Simulation summary

orthorhombic Sn₂Pb₂SeSTe₂ (Pmm2) by SG4 (remark: doubtful: the cell and its end members may not have kept one structure) => energy of mixing from PbSnSeTe and PbSnSTe in the Pmm2 structure 6.943 meV/atom